[r2SCAN+rVV10] clean (001) surface of GaAs in the β2(2×4) structure, reaction Sb(CH3)3(g) → Sb(CH3)2* + CH3* (dissociative adsorption; Sb(CH3)2 goes to the As atom and CH3 to the Ga atom) at a threefold atom at the trench's edge and the dimer atom that it bears (bare Ga and bare As), 2.55 nm² supercell: Sb-As internuclear distance across the new bond in the optimized product structure = 2.64 Å, C-Ga internuclear distance across the new bond in the optimized product structure = 1.97 Å